Task: estimate the r2SCAN, of the electrons alone, at long wavelengths result for Na5Ge(PO4)3 [R32].
Answer: refractive index 1.580 and birefringence 0.009

Task: estimate the r2SCAN, of the electrons alone, at long wavelengths result for arsenopyrite-type RuSbTe.
Answer: refractive index 4.490 and birefringence 0.219